Relaxed structures from a DFT study of interstitial B near the interface of SiO2 on Si(001) (model 2)

They can include metastable forms and reference structures, such as a clean host or a free molecule. Learned potentials proposed many of the starting structures, and made any amorphous part.

A periodic cell (BH6O84Si167, charge -1), relaxed in r2SCAN:
258
Lattice="12.1738 0 0 0 12.1738 0 0.0833 -0.0539 29.9199" pbc="T T T"
H 12.094 8.183 0.06
Si 9.048 6.947 0.23
Si 7.018 10.738 0.55
Si 4.111 5.237 0.678
O 7.825 7.916 0.692
Si 0.93 0.399 0.822
O 8.602 5.557 0.928
H 3.517 1.222 1.12
Si 10.062 2.997 1.101
O 3.868 6.792 1.054
Si 11.149 7.747 1.102
O 2.041 11.411 1.137
Si 4.902 1.751 1.22
Si 0.022 4.083 1.234
Si 10.905 11.632 1.26
O 2.985 9.09 1.876
Si 7.302 8.839 1.961
Si 6.141 0.049 2.213
Si 8.733 4.577 2.236
Si 1.133 2.321 2.305
Si 4.736 3.746 2.375
Si 3.539 7.641 2.411
Si 2.511 10.553 2.45
Si 9.921 1.137 2.486
Si 12.051 6.059 2.466
Si 10.988 9.647 2.47
Si 6.739 4.26 3.534
Si 5.58 7.991 3.51
Si 7.927 0.651 3.634
Si 9.029 9.18 3.625
Si 4.35 11.485 3.611
Si 2.957 2.991 3.682
Si 1.796 6.664 3.699
Si 10.272 5.447 3.822
Si 0.637 10.211 3.825
Si 11.647 1.799 3.879
Si 6.131 6.114 4.892
Si 3.68 1.15 4.973
Si 7.312 2.466 4.989
Si 2.392 4.826 5.046
Si 9.639 7.338 5.042
Si 4.938 9.705 5.013
Si 8.494 10.985 5.015
Si 0.053 12.093 5.128
Si 10.973 3.644 5.157
Si 1.224 8.418 5.162
Si 5.492 1.814 6.344
Si 4.294 5.463 6.299
Si 1.9 0.55 6.414
Si 9.115 3.02 6.424
Si 7.859 6.688 6.398
Si 11.504 7.873 6.425
Si 3.105 9.081 6.395
Si 6.71 10.344 6.396
Si 10.339 11.527 6.398
Si 0.62 4.257 6.481
Si 6.11 -0.005 7.727
Si 4.889 3.645 7.706
Si 3.685 7.257 7.73
Si 9.748 1.179 7.757
Si 1.257 2.386 7.765
Si 8.504 4.86 7.759
Si 12.146 6.076 7.81
Si 7.287 8.515 7.758
Si 10.942 9.713 7.77
Si 2.492 10.906 7.765
Si 7.932 0.564 9.103
Si 11.594 1.764 9.112
Si 3.078 3.024 9.104
Si 6.693 4.23 9.118
Si 10.324 5.447 9.146
Si 1.841 6.703 9.106
Si 5.472 7.894 9.113
Si 9.116 9.102 9.114
Si 0.627 10.319 9.097
Si 4.311 11.548 9.102
Si 2.454 4.866 10.441
Si 3.695 1.183 10.463
Si 7.306 2.371 10.454
Si 10.953 3.587 10.454
Si 6.105 6.083 10.462
Si 9.735 7.303 10.482
Si 1.232 8.525 10.487
Si 4.885 9.729 10.47
Si 8.538 10.926 10.481
Si 0.033 12.114 10.498
Si 1.894 0.539 11.833
Si 5.503 1.768 11.848
Si 9.132 2.94 11.806
Si 0.613 4.245 11.768
Si 4.282 5.473 11.808
Si 7.915 6.71 11.836
Si 11.558 7.93 11.838
Si 3.055 9.17 11.839
Si 6.708 10.33 11.824
Si 10.376 11.482 11.861
Si 1.293 2.42 13.073
Si 4.932 3.643 13.149
Si 8.516 4.811 13.075
Si 12.128 6.064 13.116
Si 3.677 7.327 13.131
Si 9.738 1.115 13.201
Si 7.365 8.57 13.212
Si 6.048 12.091 13.233
Si 10.983 9.699 13.318
Si 2.454 10.925 13.319
Si 11.67 1.772 14.383
Si 3.101 3.032 14.45
Si 10.289 5.398 14.448
Si 1.795 6.73 14.383
Si 6.763 4.244 14.51
Si 5.507 7.956 14.488
Si 7.879 0.474 14.564
Si 9.155 9.082 14.707
Si 0.631 10.321 14.731
Si 4.281 11.494 14.73
Si 11.015 3.555 15.685
Si 2.555 4.955 15.664
Si 7.452 2.406 15.8
Si 6.333 6.194 15.783
Si 3.685 1.296 15.918
Si 9.409 7.021 15.924
Si 12.206 0.122 15.953
Si 1.137 8.342 15.98
Si 4.868 9.57 16.113
Si 8.512 10.93 16.114
O 7.812 6.717 16.379
Si 0.618 4.467 16.917
Si 4.215 6.032 17.009
Si 10.146 0.236 17.139
Si 5.59 2.021 17.133
Si 9.435 2.53 17.072
Si 11.466 7.25 17.157
Si 1.822 0.91 17.314
Si 3.203 8.223 17.267
Si 6.758 9.976 17.549
O 0.099 5.889 17.57
O 9.522 5.259 17.946
O 5.334 3.365 18.022
O 5.961 0.868 18.201
H 2.213 11.953 18.198
Si 1.467 2.999 18.495
B 9.312 4.13 18.496
O 11.274 8.033 18.564
Si 4.282 4.406 18.68
O 3.003 8.528 18.881
O 2.909 3.596 19.018
Si 6.047 11.661 19.01
O 9.928 10.2 19.19
Si 10.521 11.701 19.324
Si 7.226 8.446 19.401
O 8.776 7.934 19.532
O 6.237 7.151 19.582
Si 10.214 8.671 19.578
O 4.576 11.369 19.644
O 0.492 2.936 19.796
O 12.081 11.707 19.84
O 4.902 4.924 20.089
O 7.093 11.891 20.232
O 7.955 2.223 20.386
Si 8.968 3.514 20.356
O 9.674 0.235 20.513
Si 2.922 8.329 20.485
H 6.943 9.304 20.58
Si 5.344 6.356 20.693
O 2.345 0.019 20.807
Si 8.174 0.708 20.911
O 1.415 7.945 20.924
O 4.004 7.227 20.998
O 10.954 8.691 21.008
Si 3.674 11.264 20.973
O 10.347 2.963 21.055
Si 11.93 2.776 21.22
O 3.26 9.727 21.208
Si 0.762 12.113 21.165
O 8.335 4.644 21.349
Si 12.18 7.919 21.718
O 0.197 1.322 21.779
O 11.717 6.375 21.789
O 6.2 6.014 22.038
O 4.558 11.71 22.246
O 0.216 3.869 22.314
O 0.643 10.983 22.296
H 8.034 0.617 22.371
Si 7.252 4.862 22.512
O 6.512 3.447 22.84
Si 11.97 5.286 22.94
O 0.112 8.626 23.187
Si 12.211 10.204 23.555
Si 4.582 -0.008 23.785
O 4.919 1.564 23.8
O 1.048 5.831 23.789
O 10.699 10.748 23.794
O 8.047 5.281 23.875
O 10.691 5.272 23.915
Si 6.054 2.636 24.162
O 3.126 11.883 24.432
O 5.697 11.389 24.647
O 9.493 3.171 24.744
Si 9.373 4.79 24.676
O 8.194 10.607 24.774
O 7.275 1.842 24.89
O 0.941 10.48 24.882
O 5.508 6.351 24.98
O 6.29 8.862 24.954
Si 9.708 11.085 25.026
O 3.163 5.182 25.052
O 9.623 0.526 25.241
O 5.416 3.721 25.168
Si 1.583 5.401 25.229
Si 6.713 10.37 25.352
Si 8.794 1.905 25.459
Si 4.671 5.087 25.543
Si 2.363 10.956 25.502
O 0.893 3.976 25.637
Si 6.022 7.584 25.886
O 3.286 9.686 25.906
O 9.3 5.434 26.169
O 10.297 10.176 26.23
O 1.258 6.614 26.254
O 2.866 2.452 26.544
O 7.384 7.206 26.671
O 0.413 1.55 26.839
Si 1.333 2.907 26.78
O 2.123 11.746 26.891
O 8.761 2.226 27.041
O 4.872 7.92 26.977
O 6.666 10.512 26.987
H 3.582 2.644 27.159
O 4.684 5.171 27.162
Si 8.283 6.014 27.286
Si 3.725 8.996 27.313
O 12.012 8.506 27.528
Si 1.084 7.433 27.636
Si 11.109 9.871 27.582
Si 0.88 0.225 27.682
O 7.287 4.81 27.75
O 11.981 11.208 27.873
O 2.425 8.292 27.97
O 5.422 2.913 28.082
O 1.135 3.693 28.162
Si 5.756 4.507 28.16
O 5.526 0.293 28.26
O 4.403 10.073 28.331
Si 5.833 10.862 28.362
O 9.259 0.145 28.511
O 9.115 6.615 28.542
Si 8.867 1.717 28.552
O 0.918 6.28 28.782
O 9.979 9.778 28.765
Si 5.86 1.674 29.046
O 1.266 0.739 29.173
O 7.451 1.836 29.318
Si 1.31 4.779 29.323
O 9.882 2.636 29.409
O 5.501 5.109 29.629
Si 9.376 11.084 29.596
O 2.885 4.706 29.764

A periodic cell (BH6O84Si167, charge -1), relaxed in r2SCAN:
258
Lattice="12.1738 0 0 0 12.1738 0 0.0833 -0.0539 29.9199" pbc="T T T"
H 12.1 8.191 0.069
Si 9.064 6.957 0.233
Si 7.028 10.742 0.552
Si 4.111 5.237 0.666
O 7.835 7.922 0.69
Si 0.931 0.401 0.82
O 8.607 5.563 0.918
H 3.521 1.226 1.097
Si 10.063 3.002 1.089
O 3.847 6.785 1.054
Si 11.156 7.757 1.113
O 2.039 11.413 1.141
Si 4.906 1.752 1.215
Si 0.023 4.094 1.236
Si 10.907 11.635 1.262
O 2.971 9.089 1.878
Si 7.302 8.841 1.96
Si 6.137 0.048 2.216
Si 8.731 4.583 2.228
Si 1.128 2.325 2.301
Si 4.732 3.749 2.368
Si 3.528 7.641 2.412
Si 9.912 1.144 2.477
Si 12.049 6.065 2.474
Si 10.982 9.655 2.481
Si 2.504 10.554 2.455
Si 6.734 4.267 3.53
Si 5.572 7.996 3.509
Si 7.921 0.658 3.635
Si 9.018 9.188 3.633
Si 4.342 11.487 3.615
Si 2.951 2.995 3.677
Si 1.79 6.671 3.709
Si 10.262 5.454 3.821
Si 0.629 10.22 3.834
Si 11.636 1.805 3.874
Si 6.119 6.119 4.891
Si 3.665 1.154 4.973
Si 7.297 2.473 4.988
Si 2.38 4.826 5.046
Si 9.629 7.344 5.046
Si 4.924 9.708 5.02
Si 8.476 10.994 5.026
Si 0.035 12.102 5.133
Si 10.958 3.648 5.155
Si 1.212 8.425 5.172
Si 5.474 1.82 6.345
Si 4.28 5.464 6.298
Si 1.88 0.56 6.417
Si 9.099 3.027 6.423
Si 7.846 6.698 6.399
Si 11.491 7.882 6.435
Si 3.091 9.089 6.408
Si 6.687 10.358 6.412
Si 10.322 11.537 6.409
Si 0.604 4.262 6.48
Si 6.074 0.011 7.747
Si 4.865 3.646 7.709
Si 3.667 7.252 7.731
Si 9.722 1.19 7.766
Si 1.233 2.394 7.771
Si 8.482 4.866 7.758
Si 12.128 6.078 7.812
Si 7.276 8.526 7.763
Si 10.925 9.724 7.782
Si 2.466 10.919 7.774
Si 7.904 0.58 9.117
Si 11.566 1.779 9.12
Si 3.051 3.035 9.113
Si 6.671 4.228 9.116
Si 10.299 5.455 9.145
Si 1.821 6.702 9.111
Si 5.459 7.89 9.104
Si 9.1 9.12 9.132
Si 0.606 10.334 9.116
Si 4.263 11.578 9.127
Si 4.859 9.728 10.437
Si 3.63 1.213 10.51
Si 7.27 2.381 10.476
Si 10.913 3.601 10.462
Si 2.425 4.867 10.459
Si 6.085 6.074 10.459
Si 9.713 7.307 10.486
Si 1.214 8.524 10.489
Si 8.518 10.95 10.5
Si 12.176 12.138 10.514
Si 9.102 2.943 11.827
Si 0.567 4.259 11.779
Si 4.264 5.474 11.811
Si 7.899 6.683 11.835
Si 11.537 7.933 11.841
Si 3.049 9.174 11.821
Si 6.664 10.327 11.796
Si 1.808 0.603 11.902
Si 5.462 1.78 11.873
Si 10.353 11.528 11.889
Si 8.507 4.803 13.112
Si 12.106 6.072 13.133
Si 3.681 7.339 13.127
Si 1.13 2.477 13.184
Si 4.886 3.658 13.181
Si 7.321 8.553 13.161
Si 5.993 12.068 13.216
Si 9.688 1.143 13.263
Si 10.975 9.717 13.295
Si 2.438 10.934 13.28
Si 1.794 6.754 14.367
Si 7.825 0.406 14.545
Si 3.009 3.092 14.456
Si 6.745 4.224 14.537
Si 10.282 5.401 14.492
Si 5.511 7.952 14.505
Si 11.498 1.881 14.605
Si 9.108 9.088 14.613
Si 0.637 10.349 14.683
Si 4.225 11.511 14.721
Si 2.544 5.024 15.703
Si 7.316 2.287 15.781
Si 6.358 6.186 15.807
Si 9.402 7.097 15.842
Si 0.047 0.103 15.942
Si 3.566 1.328 15.872
Si 1.167 8.389 15.94
Si 10.894 3.707 16.017
Si 4.847 9.593 16.104
Si 8.459 10.838 16.065
O 7.869 6.654 16.422
Si 0.619 4.627 17.001
Si 4.235 6.066 17.025
Si 5.437 1.997 17.09
Si 11.472 7.4 17.107
Si 10.188 12.093 17.075
Si 1.766 0.97 17.32
Si 3.211 8.246 17.279
Si 8.785 1.692 17.456
Si 6.737 9.995 17.536
B 9.734 3.406 17.728
O 12.173 6.023 17.678
O 5.33 3.383 17.954
O 5.536 0.831 18.207
H 2.208 12.06 18.237
O 11.225 8.362 18.397
Si 1.475 3.083 18.508
Si 4.309 4.415 18.669
O 9.593 4.177 18.852
O 3.009 8.542 18.894
O 2.939 3.612 19.035
Si 6 11.685 18.985
Si 7.25 8.443 19.346
Si 10.496 11.641 19.329
O 8.788 7.849 19.366
O 6.235 7.175 19.562
Si 10.168 8.676 19.566
O 9.742 10.22 19.556
O 4.639 11.16 19.719
O 0.531 2.991 19.833
O 12.065 11.62 19.828
O 4.978 4.903 20.068
O 7.071 12.081 20.146
O 8.025 2.416 20.276
Si 9.11 3.615 20.328
O 9.716 0.44 20.372
Si 2.923 8.282 20.491
H 7.089 9.293 20.554
Si 5.376 6.347 20.671
Si 8.202 0.87 20.767
O 2.362 12.112 20.776
O 1.416 7.854 20.885
O 4.014 7.178 20.983
O 10.934 8.462 20.956
Si 3.679 11.171 21.003
O 10.415 3.075 21.11
Si 0.773 12.049 21.125
O 8.406 4.789 21.185
Si 11.995 2.765 21.254
O 3.22 9.652 21.284
O 0.203 1.268 21.721
Si 12.195 7.801 21.696
O 11.79 6.242 21.798
O 6.259 6.02 22.007
H 8.083 0.798 22.231
O 0.647 10.932 22.266
O 4.546 11.661 22.271
O 0.31 3.766 22.422
Si 7.358 4.892 22.423
O 6.668 3.448 22.76
Si 12.07 5.213 22.992
O 0.11 8.569 23.139
Si 12.237 10.146 23.527
O 5.003 1.575 23.71
Si 4.613 0.011 23.784
O 8.185 5.292 23.77
O 1.151 5.816 23.792
O 10.732 10.702 23.789
O 10.811 5.244 23.991
Si 6.152 2.639 24.073
O 3.161 11.939 24.462
Si 9.442 4.788 24.672
O 5.724 11.414 24.66
O 7.344 1.824 24.824
O 9.542 3.171 24.753
O 0.999 10.434 24.83
O 8.221 10.633 24.767
O 3.251 5.176 25.045
O 5.594 6.362 24.953
O 6.33 8.882 24.959
Si 9.747 11.075 25.017
O 5.514 3.735 25.072
O 9.691 0.52 25.224
Si 1.674 5.394 25.239
Si 8.844 1.89 25.441
Si 6.744 10.393 25.356
Si 4.768 5.085 25.501
Si 2.394 10.956 25.482
O 0.986 3.968 25.638
Si 6.062 7.597 25.883
O 3.334 9.697 25.883
O 9.304 5.446 26.151
O 10.318 10.161 26.225
O 1.326 6.606 26.258
O 2.904 2.421 26.643
O 7.408 7.219 26.694
O 0.446 1.545 26.829
Si 1.37 2.901 26.804
O 2.12 11.714 26.881
O 8.764 2.198 27.025
O 4.887 7.911 26.952
O 6.705 10.527 26.99
O 4.774 5.155 27.118
H 3.625 2.705 27.216
Si 8.316 6.026 27.295
Si 3.754 9.001 27.293
O 12.038 8.502 27.516
Si 1.118 7.438 27.631
Si 11.126 9.862 27.581
Si 0.894 0.216 27.678
O 7.344 4.814 27.783
O 11.985 11.208 27.871
O 2.451 8.311 27.956
O 5.465 2.92 28.085
O 1.101 3.701 28.167
Si 5.806 4.51 28.165
O 5.54 0.296 28.257
O 4.436 10.069 28.316
Si 5.859 10.868 28.36
O 9.278 0.134 28.504
Si 8.884 1.705 28.543
O 9.158 6.63 28.542
O 0.942 6.293 28.783
O 9.995 9.768 28.764
Si 5.882 1.673 29.049
O 1.275 0.732 29.169
O 7.473 1.821 29.321
Si 1.314 4.786 29.324
O 9.896 2.635 29.393
O 5.505 5.13 29.618
Si 9.391 11.077 29.594
O 2.897 4.696 29.735

A periodic cell (BH6O84Si167, net moment 1 μB), relaxed in r2SCAN:
258
Lattice="12.1738 0 0 0 12.1738 0 0.0833 -0.0539 29.9199" pbc="T T T"
H 12.104 8.192 0.072
Si 9.063 6.958 0.231
Si 7.027 10.742 0.552
Si 4.107 5.236 0.663
O 7.834 7.923 0.69
Si 0.928 0.401 0.82
O 8.605 5.565 0.919
H 3.518 1.224 1.103
Si 10.059 3.002 1.088
O 3.839 6.783 1.055
Si 11.154 7.758 1.112
O 2.036 11.414 1.145
Si 4.903 1.752 1.215
Si 0.019 4.094 1.236
Si 10.904 11.636 1.263
O 2.967 9.089 1.883
Si 7.3 8.841 1.958
Si 6.135 0.048 2.215
Si 8.727 4.583 2.226
Si 1.123 2.325 2.302
Si 4.729 3.749 2.367
Si 3.523 7.639 2.411
Si 9.909 1.144 2.477
Si 12.043 6.066 2.474
Si 10.979 9.655 2.481
Si 2.501 10.554 2.456
Si 6.73 4.268 3.528
Si 5.568 7.995 3.507
Si 7.917 0.658 3.635
Si 9.015 9.188 3.633
Si 4.339 11.487 3.614
Si 2.947 2.996 3.676
Si 1.784 6.671 3.709
Si 10.257 5.454 3.821
Si 0.625 10.219 3.834
Si 11.632 1.805 3.874
Si 6.115 6.12 4.89
Si 3.661 1.154 4.971
Si 7.293 2.474 4.986
Si 2.376 4.827 5.045
Si 9.624 7.345 5.045
Si 4.92 9.707 5.018
Si 8.471 10.994 5.025
Si 0.03 12.102 5.132
Si 10.954 3.648 5.154
Si 1.207 8.425 5.172
Si 5.47 1.822 6.343
Si 4.275 5.466 6.296
Si 1.875 0.562 6.415
Si 9.094 3.029 6.421
Si 7.84 6.7 6.399
Si 11.485 7.883 6.434
Si 3.086 9.089 6.406
Si 6.681 10.358 6.409
Si 10.316 11.537 6.407
Si 0.6 4.263 6.478
Si 6.069 0.012 7.743
Si 4.861 3.648 7.706
Si 3.662 7.254 7.73
Si 9.716 1.191 7.763
Si 1.229 2.396 7.768
Si 8.478 4.867 7.756
Si 12.124 6.079 7.812
Si 7.268 8.527 7.764
Si 10.92 9.724 7.782
Si 2.461 10.919 7.77
Si 7.898 0.58 9.112
Si 11.562 1.78 9.115
Si 3.046 3.038 9.109
Si 6.666 4.231 9.112
Si 10.295 5.455 9.143
Si 1.817 6.703 9.111
Si 5.45 7.892 9.106
Si 9.093 9.12 9.13
Si 0.603 10.335 9.112
Si 4.258 11.579 9.123
Si 4.846 9.732 10.441
Si 3.624 1.215 10.504
Si 7.263 2.382 10.468
Si 10.911 3.6 10.459
Si 2.422 4.868 10.457
Si 6.078 6.075 10.457
Si 9.708 7.306 10.484
Si 1.21 8.527 10.486
Si 8.511 10.951 10.497
Si 12.174 12.139 10.508
Si 9.094 2.946 11.819
Si 0.564 4.261 11.777
Si 4.259 5.478 11.812
Si 7.891 6.686 11.832
Si 11.532 7.938 11.835
Si 3.036 9.177 11.829
Si 6.658 10.326 11.793
Si 1.805 0.603 11.898
Si 5.455 1.784 11.865
Si 10.352 11.525 11.882
Si 8.501 4.803 13.108
Si 12.112 6.081 13.125
Si 3.677 7.341 13.129
Si 9.69 1.146 13.247
Si 1.139 2.481 13.18
Si 4.88 3.655 13.18
Si 7.312 8.553 13.161
Si 5.977 12.068 13.205
Si 10.97 9.72 13.295
Si 2.424 10.941 13.291
Si 1.792 6.761 14.372
Si 7.821 0.394 14.518
Si 3.009 3.091 14.469
Si 6.736 4.241 14.537
Si 10.278 5.431 14.473
Si 5.505 7.951 14.507
Si 11.499 1.89 14.589
Si 9.105 9.082 14.607
Si 0.619 10.352 14.7
Si 4.222 11.506 14.724
Si 7.273 2.278 15.745
Si 2.554 5.034 15.707
Si 6.354 6.194 15.821
Si 3.551 1.314 15.881
Si 9.4 7.103 15.851
Si 1.164 8.391 15.95
Si 12.193 0.124 15.954
Si 10.939 3.75 15.979
Si 4.838 9.586 16.106
Si 8.435 10.824 16.052
O 7.87 6.65 16.432
Si 0.643 4.642 17.024
Si 4.235 6.07 17.04
Si 5.421 1.988 17.099
Si 11.473 7.405 17.114
Si 10.164 12.054 17.11
Si 1.749 0.967 17.339
Si 8.921 1.815 17.295
Si 3.206 8.248 17.291
Si 6.725 9.973 17.541
B 9.812 3.499 17.727
O 12.175 6.029 17.689
O 5.317 3.376 17.95
O 5.645 0.829 18.195
H 2.182 12.048 18.249
O 11.219 8.374 18.396
Si 1.469 3.079 18.529
Si 4.305 4.412 18.678
O 9.668 4.226 18.863
O 3.011 8.549 18.902
O 2.939 3.603 19.042
Si 6.012 11.667 18.997
O 8.791 7.836 19.368
Si 7.252 8.425 19.352
Si 10.498 11.622 19.371
O 6.236 7.16 19.56
Si 10.17 8.662 19.58
O 9.739 10.207 19.576
O 4.636 11.2 19.721
O 0.519 2.984 19.845
O 12.069 11.613 19.834
O 8.073 2.404 20.131
O 4.981 4.893 20.072
O 7.116 12.069 20.123
Si 9.131 3.621 20.312
O 9.723 0.435 20.393
Si 2.929 8.283 20.501
H 7.087 9.285 20.551
Si 5.378 6.338 20.678
Si 8.21 0.895 20.753
O 2.361 12.11 20.785
O 1.422 7.863 20.895
O 4.017 7.171 20.98
O 10.94 8.443 20.961
Si 3.685 11.18 21.018
O 10.409 3.058 21.118
Si 0.775 12.037 21.142
O 8.39 4.764 21.168
Si 11.992 2.755 21.274
O 3.244 9.654 21.285
O 0.198 1.255 21.73
Si 12.203 7.791 21.71
O 11.806 6.229 21.798
O 6.265 6.01 22.007
H 8.055 0.909 22.21
O 0.647 10.911 22.267
O 4.557 11.67 22.276
O 0.306 3.756 22.434
Si 7.357 4.876 22.424
O 6.67 3.429 22.746
Si 12.076 5.208 23.005
O 0.107 8.558 23.15
Si 12.235 10.136 23.539
O 5 1.576 23.72
Si 4.615 0.011 23.797
O 8.193 5.276 23.759
O 1.159 5.812 23.796
O 10.732 10.697 23.79
O 10.812 5.246 23.993
Si 6.156 2.635 24.075
O 3.159 11.931 24.46
Si 9.446 4.782 24.675
O 5.727 11.415 24.667
O 7.353 1.818 24.813
O 9.551 3.166 24.754
O 1 10.43 24.835
O 8.223 10.634 24.77
O 5.595 6.366 24.949
O 3.258 5.165 25.041
O 6.332 8.883 24.962
Si 9.75 11.071 25.023
O 5.534 3.743 25.065
O 9.698 0.517 25.225
Si 1.683 5.388 25.245
Si 8.85 1.886 25.444
Si 6.747 10.392 25.363
Si 4.776 5.086 25.5
Si 2.395 10.951 25.489
O 0.99 3.963 25.637
Si 6.063 7.598 25.885
O 3.336 9.693 25.886
O 9.3 5.443 26.15
O 10.322 10.155 26.227
O 1.336 6.6 26.262
O 2.905 2.42 26.65
O 7.41 7.217 26.693
O 0.447 1.541 26.828
Si 1.369 2.897 26.806
O 2.122 11.712 26.885
O 8.759 2.194 27.025
O 4.889 7.908 26.955
O 6.708 10.527 26.996
O 4.781 5.155 27.116
H 3.623 2.702 27.227
Si 8.317 6.025 27.297
Si 3.755 8.997 27.298
O 12.04 8.497 27.517
Si 1.121 7.434 27.634
Si 11.129 9.857 27.585
Si 0.894 0.213 27.679
O 7.347 4.813 27.79
O 11.987 11.204 27.873
O 2.452 8.308 27.961
O 5.467 2.92 28.087
O 1.093 3.699 28.166
Si 5.809 4.51 28.167
O 5.535 0.295 28.259
O 4.436 10.066 28.32
Si 5.857 10.867 28.363
O 9.279 0.132 28.503
Si 8.881 1.702 28.544
O 9.161 6.63 28.541
O 0.94 6.291 28.787
O 9.997 9.765 28.767
Si 5.88 1.671 29.049
O 1.273 0.732 29.17
O 7.472 1.814 29.323
Si 1.311 4.783 29.323
O 9.893 2.633 29.394
O 5.502 5.13 29.619
Si 9.391 11.075 29.592
O 2.894 4.69 29.735
